| compound | space group | theory | remark | result |
|---|---|---|---|---|
| HoRb3Sb2Te6 | C2/m | r²SCAN+rVV10 | 4f levels left out | energy above hull 1 meV/atom; density 5.38 g/cm³; formation energy with spin-orbit coupling -0.937 eV/atom |
| AlZn2Pt | Pmmn | r2SCAN | - | width of hyperbolic range 0.00 eV; mean interband ε2 from 800 to 2500 nm 29 |
| YAu4Zn2 | I4/mmm | r2SCAN | - | energy of formation -0.5 eV/atom |
| V11AlSr2O22 | Amm2 | HSE06 | - | calculated least direct gap 1.34 eV |